First-principles data

amorphous SiO2 with 4.1 OH per nm², reaction O-[C5H13O2Si]* + Hf(NMe2)4 → O-Hf(NMe2)3* + [C5H13O2Si]NMe2 (Hf(NMe2)4 = tetrakis(dimethylamido)hafnium) at a full inhibitor layer of trimethoxy(propyl)silane (bound by Si(nPr)(OMe)3 + H* → SiC5H13O2* + CH4O; 2.8 per nm²), 1.45 nm² cell, gas at 10 Pa by transition-state theory on r2SCAN+rVV10 (remark: not checked against measurements; one patch of a glass that a learned potential made; the slab has a lower form; with estimated vibrations) -> log10 of the net rate per site in s⁻¹ at 150 °C, ignoring competing reactions -29.9, log10 of the net rate per site in s⁻¹ at 250 °C, ignoring competing reactions -25.3, log10 of the net rate per site in s⁻¹ at 350 °C, ignoring competing reactions -22.0
amorphous Si$_{3}$N$_{4}$ with 4.3 NH$_{2}$ and 4.3 NH per 100 Å² of surface, reaction [C5H7O2]* + Mo(cht)(CO)3 → [C5H7O2]Mo(cht)(CO)2* + CO (Mo(cht)(CO)3 = tricarbonyl(cycloheptatriene)molybdenum) at a full inhibitor layer of acetylacetone (enol) (bound by Hacac + NH2* → C5H7O2* + NH3; 3.4 per nm²), less one molecule per cell,, lateral cell area 1.16 nm², under 10 Pa of gas by transition-state theory on ωB97M-V//r2SCAN+rVV10 (remark: not checked against measurements; an unconfirmed saddle; its edge-sharing tetrahedra may be unusually reactive; one patch of a glass that a learned potential made; the slab has a lower form; with estimated vibrations) -> log10 of the net rate per site in s⁻¹ at 150 °C, ignoring competing reactions -11.5, log10 of the net rate per site in s⁻¹ at 250 °C, ignoring competing reactions -9.4, log10 of the net rate per site in s⁻¹ at 350 °C, ignoring competing reactions -8.0